DFT results

Compound	System	Functional	Remark	Shift on doping of the lowest level into which the valence band edge splits [eV]	Spectral weight of the lowest level into which the valence band edge splits [%]	Shift on doping of the second-lowest level into which the valence band edge splits [eV]	Spectral weight of the second-lowest level into which the valence band edge splits [%]
4H-SiC (space group P6₃mc) in which Pb replaces 6.25% of the Si atoms (3.0×10²¹ cm⁻³)	dopants: neutral and periodic, site: hexagonal, neighbors: 4 C, lattice: undoped r2SCAN, site symmetry: 3m, SOC: off	TASK on r2SCAN geometries	not checked against measurements; another form is close in energy, and other methods may prefer it; the valence band edge is ill-defined	-0.378	42	0.329	50
F-substituted cubic SrTiO3 (Pm-3m) ([F] = 6.2×10²⁰ cm⁻³, 1.23% of O sites)	neutral dopants arranged periodically, fixed undoped r2SCAN cell, without spin-orbit interaction	LAK on r2SCAN geometries	not checked against measurements; forms that distort the whole host were lower	-0.203	11	-0.016	88